Computed values

1. AuPdCa [No. 12]: vdW-DF2 density of states within about 0.4 eV of the Fermi level 0.365 states/eV per atom
2. Pt3SnS8 [No. 164]: r²SCAN+D3(BJ)-ATM+SOC mean electron mass 0.49 m_e
3. MoWTa6 [No. 139], neutral Mo-on-W antisite defect (Mo_W), 32-atom supercell, elemental reference states: r2SCAN defect formation energy -0.2 eV
4. NiAs-type titanium(II) selenide [No. 194], Bi replacing Ti (Bi_Ti), site fraction 1/18: PBEsol density of states within about 0.4 eV of the Fermi level 0.674 states/eV per atom
5. Li4Cs2AsSb [No. 25]: HSE06 theoretical widest gap near the Fermi level 1.251 eV, theoretical gap between filled and empty levels 1.251 eV
6. Mg2HgZnTe4 [P3m1], (11-20) surface, 4.5 Å film: PET-MAD-S 1.6 (machine-learned potential) surface energy 0.3 J/m2
7. D019 InTi3 [No. 194], Sc replacing Ti (Sc_Ti), site fraction 1/18: r²SCAN+rVV10 substitution energy 0.1 eV
8. Sc4C2Bi [No. 166]: TM density of states within about 0.4 eV of the Fermi level 0.590 states/eV per atom
9. Cr2ScTe4 [No. 12]: PBEsol lowest optical phonon at the zone centre (negative if imaginary) 73.19 cm⁻¹
10. AlLiK2P2 [No. 72]: PET-OMAD-S (machine-learned potential) volume 22 Å³/atom
11. Cu4HfY(101) slab [No. 123], 9.3 Å thick film: r2SCAN surface energy 1.9 J/m2
12. In3PAs2 [No. 4], Mg replacing In (Mg_In) (site 2 of 3), site fraction 1/12: HSE06 (remark: doubtful: it includes the strain energy of another functional's geometry) substitution energy 0.3 eV
13. Ni3Co2(110) slab [No. 139], 6.9 Å thick film: r2SCAN work function 4.7 eV
14. Sn2S3Se, Sb replacing Se (Sb_Se) in a sheet, site fraction 1/6: HSE06 (remark: doubtful) electron affinity 5.6 eV
15. NiCs2Cl5(100) slab [No. 107], 18.0 Å thick film: r2SCAN surface energy 0.1 J/m2
16. CuAl2-type iron digermanide, Sn replacing Ge (Sn_Ge), site fraction 1/16: LDA density of states within about 0.4 eV of the Fermi level 0.555 states/eV per atom, spin polarisation near the Fermi level -20.16 %, net spin moment of the cell 11.19 μB, largest spin moment on one atom 1.646 μB
17. Ag5Sc4Mg(101) slab [No. 123], 9.8 Å thick film: PBEsol surface energy 1.5 J/m2
18. Ag3Cu5 [Cmmm]: PBEsol+D3(BJ) density of states within about 0.4 eV of the Fermi level 0.275 states/eV per atom
19. YSeO3F [No. 14]: HSE06 volume 14 Å³/atom
20. CsScS2 [R-3m], Pb substituting for Sc, 1 in 7: r²SCAN+rVV10 net spin moment of the cell 0.997 μB, largest spin moment on one atom 0.155 μB
21. Ga6Co5(001) slab [No. 71], 6.0 Å thick film: SOGGA work function 4.7 eV
22. Zr2ZnAl [Amm2], (010) surface, 6.7 Å film: LDA work function 3.6 eV
23. lead(II) telluride (PbTe) [No. 63], Cl replacing Te (Cl_Te), site fraction 1/16: PBEsol substitution energy -0.5 eV
24. ZnCu2GeTe2Se2 [No. 42]: vdW-DF3-opt2 theoretical band gap 0.0 eV